Computed values

[transition-state theory on rev-vdW-DF2//r²SCAN+rVV10] amorphous HfO2 film surface with an areal OH density of 6.7/nm², reaction [C2H5O]* + Hf(NEtMe)4 → NEtMe* + [C2H5O]Hf(NEtMe)3 (Hf(NEtMe)4 = tetrakis(ethylmethylamido)hafnium) at a full inhibitor layer of ethanol (bound by EtOH + OH* → C2H5O* + H2O; 5.9 per nm²), less one molecule per cell,, lateral cell area 1.19 nm², under 10 Pa of gas (remark: not checked against measurements; one patch of a glass that a learned potential made; the separated products may be too high; with estimated vibrations): k_B T² d ln k_des/dT for the gaseous product at 250 °C = 0.70 eV, lg(k_des/s⁻¹) for gaseous product desorption, T = 250 °C = 12.6